Simulation summary

## Ag2BaSiSe2S2 in Fmm2
MS1 results
remark: doubtful: the cell and its end members may not have kept one structure
formation energy referenced to the I-42m phases of BaAg2SiSe4 and BaAg2SiS4: 5.015 meV/atom